Nb-V-Au compound Nb₃VAu₄ (I4/mmm) | DFT (PBEsol) | mixing enthalpy with respect to P4/mmm NbAu and P4/mmm VAu: 14.45 meV per atom | ν_VRH: 0.345 | vL (polycrystal): 4.466 km s⁻¹ | speed of sound (shear waves, polycrystal): 2.171 km s⁻¹ | Debye temperature from elastic constants: 285.4 K